Formula; Case; Theory; Remark; Base-10 logarithm of the binding constant K at 25 °C
[Mg(H2O)6]²⁺(aq) + NH2OH(aq) ⇌ [Mg(NH2OH)(H2O)5]²⁺(aq) + H2O; ligand, in any protonation state: hydroxylamine; r2SCAN-D4/SMD//B3LYP-D4 with no outer waters; "the same calculation in ωB97M-V/SMD missed its lab check; the method's mean absolute error on like measurements is 8.8 log units"; -0.7
the aqueous equilibrium [In(NH3)(H2O)5]³⁺ + NH3 ⇌ [In(NH3)2(H2O)4]³⁺ + H2O; -; PBE0-D3(BJ)/SMD//B3LYP-D4 with no outer waters; "the same calculation in ωB97M-V/SMD missed its lab check; the method's mean absolute error on like measurements is 8.8 log units"; 7.1